Computed values

We ran DFT (LDA) on substitutional Nb on the Ta site in S$_4$TaW (Pmmn) (1 in 4) (remark: doubtful: it includes the strain energy of another functional's geometry) and found that its substitution energy E$_{sub}$ is -0.06 eV.
When Si substituting for As (site 4 of 7) in Ga4Al3As7 (Imm2) (1 in 14) is calculated with DFT (LDA) (remark: doubtful: it includes the strain energy of another functional's geometry), the substitution energy E$_{sub}$ is 1.41 eV.
When substitutional Bi on the Sb site in Ga$_4$P$_3$Sb (Amm2) (1 in 4) is calculated with rSCAN (remark: doubtful: it includes the strain energy of another functional's geometry), the substitution energy E$_{sub}$ is 0.81 eV.
When substitutional Sc on the Ni site in spinel nickel germanate (1 in 8) is calculated with hybrid DFT (HSE06) (remark: doubtful: it includes the strain energy of another functional's geometry), the substitution energy E$_{sub}$ is -2.91 eV.
When substitutional Ir on the Ta site in 6H-Ba$_4$O$_9$Ta$_2$ (P6$_3$/m) (1 in 4) is calculated with MACE-MPA-0 (machine-learned potential), the substitution energy E$_{sub}$ is 8.31 eV.
We ran DFT-PBEsol on substitutional Pb on the Ga site in GaMg$_4$Rh (I4/mcm) (1 in 4) (remark: doubtful) and found that its substitution energy E$_{sub}$ is 0.64 eV.
When substitutional Nb on the Zr site in InTiZr$_2$ (P4/mmm) (1 in 16) is calculated with hybrid DFT (HSE06), the substitution energy E$_{sub}$ is 0.38 eV.
When substitutional Nb on the Ta site in CoTa$_2$ (I4/mcm) (1 in 16) is calculated with DFT (LDA) (remark: doubtful: it includes the strain energy of another functional's geometry), the substitution energy E$_{sub}$ is 0.13 eV.